First-principles data

[optB86b-vdW] ZrMoSe4 [P-6m2], Sb substituting for Se (next to 3 Zr), 1 in 16: electronic DOS in a window of about ±0.4 eV centered on the Fermi energy = 0.327 states/eV per atom
[DFT-PBEsol] Co₃FeAl₂ [P3̄m1, no. 164]: electronic DOS in a window of about ±0.4 eV centered on the Fermi energy = 0.457 states/eV per atom, spin polarization P close to the Fermi level = 10.99 %, highest spin magnetic moment among all atomic sites = 2.667 Bohr magnetons, FeCo–AlCo mixing energy (Pm3̄m endmembers as reference) = -3.652 meV/atom
[rev-vdW-DF2] Sn₂Ag [Fm3̄m, no. 225], substitutional Al impurity at the Sn site, 1-in-16 replacement (remark: doubtful): electronic DOS in a window of about ±0.4 eV centered on the Fermi energy = 0.475 states/eV per atom
[GFN1-xTB (tight binding)] WZrS₄ [P6̄m2, no. 187], substitutional In impurity at the Zr site, 1-in-4 replacement (remark: doubtful: it relaxed to a cell whose proportions differ from the given one's by over 8%): electronic DOS in a window of about ±0.4 eV centered on the Fermi energy = 0.214 states/eV per atom
[DFT-r2SCAN] ordered Zr₀.₅Ti₀.₅Si₂ [F222, no. 22]: electronic DOS in a window of about ±0.4 eV centered on the Fermi energy = 0.322 states/eV per atom
[DFT-PBEsol] Ti4NbN5 [C2/m], neutral B interstitial, 30-atom cell: electronic DOS in a window of about ±0.4 eV centered on the Fermi energy = 0.390 states/eV per atom
[optB86b-vdW] Ti2CGe MAX phase [P63/mmc], Si substituting for C, 25% Si: electronic DOS in a window of about ±0.4 eV centered on the Fermi energy = 0.550 states/eV per atom
[WC] HfZr4 [P-6m2]: electronic DOS in a window of about ±0.4 eV centered on the Fermi energy = 1.166 states/eV per atom
[DFT (LDA)] Al₄CuPt [R3̄m, no. 166], neutral interstitial C atom, periodic cell with 24 atoms: electronic DOS in a window of about ±0.4 eV centered on the Fermi energy = 0.310 states/eV per atom
[revTPSS] A15 SnNb₃, substitutional Zr impurity at the Nb site, with 16.7% zirconium (remark: doubtful: the average over energy may be far from the value at the Fermi level itself, and can even change the other way): electronic DOS in a window of about ±0.4 eV centered on the Fermi energy = 1.207 states/eV per atom
[DFT-PBEsol] Ti5Ga3 [P63/mcm], Zn substituting for Ga, 8.33% Zn: electronic DOS in a window of about ±0.4 eV centered on the Fermi energy = 1.012 states/eV per atom
[TPSS] hcp Pd [P6₃/mmc, no. 194] (remark: doubtful): electronic DOS in a window of about ±0.4 eV centered on the Fermi energy = 1.672 states/eV per atom
[DFT-r2SCAN] YCo5 [P6/mmm]: electronic DOS in a window of about ±0.4 eV centered on the Fermi energy = 1.046 states/eV per atom, spin polarization P close to the Fermi level = -73.81 %, highest spin magnetic moment among all atomic sites = 1.751 Bohr magnetons; vs measured: ordered moment = 1.74 μB (CaCu5 type, for Co, neutron diffraction)
[DFT-PBE] AlIn₃Sb₃As [Pmmm, no. 47], substitutional Cd impurity at the In site (site 2 of 2), with 8.33% cadmium: electronic DOS in a window of about ±0.4 eV centered on the Fermi energy = 0.519 states/eV per atom
[GFN1-xTB (tight binding)] B1 SiC, substitutional Al impurity at the Si site, with 6.25% aluminum: electronic DOS in a window of about ±0.4 eV centered on the Fermi energy = 0.152 states/eV per atom
[vdW-DF-C09] ordered P₂S₁.₅Se₁.₅ [Cm, no. 8]: electronic DOS in a window of about ±0.4 eV centered on the Fermi energy = 0.117 states/eV per atom